BaSrCa2Sn2 [Pmn21]; SevenNet-l3i5+D3(BJ) (machine-learned potential); lowest zone-center optical phonon frequency (negative if imaginary) 50.41 cm^-1